We ran a relaxation time of 10 fs in r2SCAN on Cl₆CuK₂Rh [R-3, rhombohedral] (temperature: 600, doping: 20) and found that its (S²σ)_max for electron doping (CRTA, τ = 10 fs, T = 600 K) is 30.5 μW/(cm K²) and its p-type power factor maximised over carrier concentration at 600 K for a 10 fs scattering time is 54.9 μW/(cm K²).